First-principles data

Formula  Space group  Case  Method  Remark  Formation energy [eV]
W3Ge  Pm-3n  neutral vacant germanium site (Va_Ge), supercell of 32 atoms, under tungsten-rich conditions  hybrid DFT (HSE06)  doubtful: it includes the strain energy of another functional's geometry  2.8
IrRhCuSi  F-43m  neutral Rh-on-Si antisite, 32-atom cell, from the pure elements  MACE-MPA-0 (machine-learned potential)  -  2.8